Calculated properties

Q: What does PBEsol on HSE06 geometries give for Mo_{Si} in 4H-SiC (4H polytype, charge 0, spin 1, on the quasi-cubic site of Si, about C3v symmetry, nucleus: Si with 4 C at 1.87 to 1.90 Å, 3.04 Å from the atom with the most spin, mean of 3 alike) (remark: the isotropic part lacks core polarization)?
A: The isotropic ²⁹Si hyperfine coupling a is -32.0 MHz and the axial ²⁹Si hyperfine coupling b (A∥ = a + 2b) is -1.44 MHz.